DFT results

## SnCdS₂ in P-6m2, in the SnHgS₂ lattice
rev-vdW-DF2 results
remark: doubtful: the gap is so narrow that the bands may be inverted
mean electron effective mass: 0.21 electron masses

## GeSiC₂ in P-6m2, ε_[0001] = -0.5%, uniaxial
vdW-DF-cx results
mean electron effective mass: 0.38 electron masses

## monoclinic K₂SnBr₆, biaxially strained by -1.5% in the (001) plane
vdW-DF-C09 results
mean electron effective mass: 0.60 electron masses

## Ge₂HfN₄ in Pm, (010) plane strained biaxially by +4.5%, remaining dimensions unchanged
GGA-PBEsol results
mean electron effective mass: 0.26 electron masses